crystal	case	functional	remark	smallest bond length d(O–Ta) [Å]	maximum O–Ta bond length [Å]	surface–adsorbate O–Ti bond length [Å]
Ta₂O₅ (amorphous, 4.7 surface OH per nm²)	surface O atom (bonded to 2 Ta, and to Ti of the adsorbate; 2.6 Å below the adsorbate-free surface's top heavy atom) beside the adsorbed product of the step O-Ti(OiPr)3* + H2O → O-Ti(OH)(OiPr)2* + iPrOH (earlier: Ti(OiPr)4 binds at O-H and loses OiPr as iPrOH), surface coverage 0.79 nm⁻²	r2SCAN+rVV10	one small patch, and a learned potential made the glass; the surface is metastable, as it has a lower form; the product may have lower forms	1.81	2.24	2.27